| compound | system | theory | remark | log10 of the uptake rate ratio, WC(0001) versus SiO2, 250 °C | log10 of the uptake rate ratio, WC(0001) versus SiO2, 400 °C | log10 of the uptake rate ratio, WC(0001) versus SiO2, 550 °C |
|---|---|---|---|---|---|---|
| bare WC(0001), ending in W versus amorphous SiO2 with 4.1 OH per nm² | initial uptake of MoOCl4 with no inhibitor, 10 Pa precursor partial pressure | transition-state theory on r²SCAN+rVV10 (no better than guessing on published processes) | this method missed its lab check on sticking probabilities; first steps on ideal surfaces, not a film's selectivity; one patch of a glass that a learned potential made; the slab has a lower form; this approach missed its lab check on selectivity; uptake on WC(0001) may be too high | 1.2 | 1.8 | 2.3 |